{"compound": "AlInP2", "space_group": "P-4m2", "system": "Re_{Al} center", "method": "r2SCAN", "shortest Re–P bond length, q = +2 [Å]": 2.30, "rhenium displacement from the lattice site in the +2 charge state [Å]": 0.01, "shortest Re–P bond length, q = +1 [Å]": 2.31, "rhenium displacement from the lattice site in the +1 charge state [Å]": 0.01, "shortest Re–P bond length, q = 0 [Å]": 2.31, "rhenium displacement from the lattice site in the 0 charge state [Å]": 0.00}